DFT results

Nb4N3 (I4/mmm, tetragonal), Ga solute, rich limits from the elemental reference phases or the onset of spontaneous vacancy formation, neglecting secondary compound phases by optB86b-vdW on r2SCAN geometries (remark: not checked against measurements) => equilibrium activation energy of diffusion as an interstitial, from its most stable site (Nb-rich) 4.58 eV, equilibrium activation energy of diffusion as an interstitial, from its most stable site (N-rich) 6.59 eV
nickel disilicide (Fm-3m, cubic), Au solute, rich limits from the elemental reference phases or the onset of spontaneous vacancy formation, neglecting secondary compound phases by RPBE on r2SCAN geometries (remark: not checked against measurements) => equilibrium activation energy of diffusion as an interstitial, from its most stable site (Ni-rich) 5.03 eV, equilibrium activation energy of diffusion as an interstitial, from its most stable site (Si-rich) 4.56 eV
niobium(III) nitride (P-6m2, hexagonal), Ti solute, rich limits from the elemental reference phases or the onset of spontaneous vacancy formation, neglecting secondary compound phases by DFT-r2SCAN (remark: not checked against measurements; this route is in doubt) => equilibrium activation energy of diffusion as an interstitial, from its most stable site (Nb-rich) 11.73 eV, equilibrium activation energy of diffusion as an interstitial, from its most stable site (N-rich) 14.39 eV
titanium diboride (P6/mmm, hexagonal), V solute, rich limits from the elemental reference phases or the onset of spontaneous vacancy formation, neglecting secondary compound phases by PBEsol on r2SCAN geometries (remark: not checked against measurements; may not be converged with the cell's size; this route is in doubt) => equilibrium activation energy of diffusion as an interstitial, from its most stable site (Ti-rich) 9.59 eV, equilibrium activation energy of diffusion as an interstitial, from its most stable site (B-rich) 12.98 eV
rhodium monosilicide (Pnma, orthorhombic), Zn solute, rich limits from the elemental reference phases or the onset of spontaneous vacancy formation, neglecting secondary compound phases by PBEsol on r2SCAN geometries (remark: not checked against measurements) => equilibrium activation energy of diffusion as an interstitial, from its most stable site (Rh-rich) 3.16 eV, equilibrium activation energy of diffusion as an interstitial, from its most stable site (Si-rich) 2.61 eV
molybdenum mononitride (Pnma, orthorhombic), Li solute, rich limits from the elemental reference phases or the onset of spontaneous vacancy formation, neglecting secondary compound phases by PBEsol on r2SCAN geometries (remark: not checked against measurements; the perfect host can distort, which makes this less sure; this route is in doubt) => equilibrium activation energy of diffusion as an interstitial, from its most stable site (Mo-rich) 6.38 eV, equilibrium activation energy of diffusion as an interstitial, from its most stable site (N-rich) 7.45 eV
hafnium diboride (P6/mmm, hexagonal), Be solute, rich limits from the elemental reference phases or the onset of spontaneous vacancy formation, neglecting secondary compound phases by optB86b-vdW on r2SCAN geometries (remark: not checked against measurements; may not be converged with the cell's size; this route is in doubt) => equilibrium activation energy of diffusion as an interstitial, from its most stable site (Hf-rich) 8.47 eV, equilibrium activation energy of diffusion as an interstitial, from its most stable site (B-rich) 6.90 eV
tungsten mononitride (Pm-3m, cubic), Na solute, rich limits from the elemental reference phases or the onset of spontaneous vacancy formation, neglecting secondary compound phases by DFT-r2SCAN (remark: not checked against measurements) => equilibrium activation energy of diffusion as an interstitial, from its most stable site (W-rich) 6.84 eV, equilibrium activation energy of diffusion as an interstitial, from its most stable site (N-rich) 6.84 eV
zirconium disilicide (Cmcm, orthorhombic), V solute, rich limits from the elemental reference phases or the onset of spontaneous vacancy formation, neglecting secondary compound phases by RPBE on r2SCAN geometries (remark: not checked against measurements) => equilibrium activation energy of diffusion as an interstitial, from its most stable site (Zr-rich) 3.49 eV, equilibrium activation energy of diffusion as an interstitial, from its most stable site (Si-rich) 3.85 eV
VN (P-6m2), dissolved Sn, rich limits set by the pure elements or spontaneous vacancies, ignoring other compounds by RPBE on r2SCAN geometries (remark: not checked against measurements) => equilibrium activation energy of diffusion as an interstitial, from its most stable site (V-rich) 10.48 eV, equilibrium activation energy of diffusion as an interstitial, from its most stable site (N-rich) 12.42 eV